First-principles data

With PBE, we obtain for Hf<sub>2</sub>SrPbO<sub>6</sub> (space group Pmm2) a volume of 14.5 Å³ per atom.

With PBE, we obtain for B<sub>13</sub>Ge<sub>2</sub> (space group R-3m) an elastic constant C33 of 311.6 GPa, an elastic constant C44 of 81.76 GPa, a Poisson's ratio (Hill average) of 0.216, a longitudinal speed of sound in a polycrystal of 9.278 km/s, a transverse speed of sound in a polycrystal of 5.585 km/s and an elastic Debye temperature of 872.9 K.